With HSE06 on r2SCAN geometries, we obtain for an O atom (bonded to 2 Ga and 1 Zn; 3.02 Å from the defect) at an O vacancy (charge 0; the missing O was bonded to 1 In and 2 Ga; nearest metals Ga at 1.8 Å, In at 1.8 Å, Ga at 2.6 Å, Ga at 3.3 Å and Ga at 3.3 Å) in In-Ga-Zn oxide (amorphous, 1:4:1 metal atomic ratio) (remark: such values missed their lab check; a learned potential made the glass) a quadrupole coupling C_Q of ¹⁷O of 4.55 MHz. With r2SCAN, we obtain for Al on Hf's site next to Ta on Hf's site in monoclinic HfO2 (space group P21/c) (charge 0) (remark: such values missed their lab check, which had only other elements) an initial-state Hf 4f binding-energy shift from the perfect crystal (one atom 3.1 Å from the defect's centre) of 0.25 eV and an initial-state Hf 4f binding-energy shift from the perfect crystal (one atom 4.3 Å from the defect's centre) of -0.13 eV. Calculations on the gas-phase dissociative ionization e⁻ + SePhCl → SeCl⁺ + Ph + 2 e⁻ with B2GP-PLYP-D3(BJ)//ωB97X-D3(BJ) (remark: not checked against measurements) yield a thermochemical threshold energy at 0 K of 12.43 eV. Calculations on the ligand transfer F* + HBr → Br* + HF, which hands Br to the added Zr atom (originally bonded to 6 F) on β-ZrF4(100) plus one ZrF4 formula unit (periodic surface cell, 1.54 nm² in area) with HSE06-D3(BJ)//r2SCAN+rVV10 (remark: not checked against measurements) yield an energy of the most strongly bound state found (relative to the separated reactants) of -0.61 eV and a reaction energy (from the most strongly bound state found to the separated products) of 0.78 eV.